Simulation summary

Formula & Theory & Calculated largest energy gap near the Fermi level [eV] & Calculated energy gap between occupied and unoccupied states [eV] & lab value \\
\hline
post-perovskite MgSiO$_{3}$ & DSH & 8.476 & 8.476 & MgSiO3 (enstatite, Pbca): band gap = 8.8 eV (300 K, normal-incidence specular reflectance) \\